## Ca3TbAlTi3O12 (No. 73)
B3LYP results
density ρ: 4.12 g/cm³
E_compound − E_competing phases: 42 meV atom⁻¹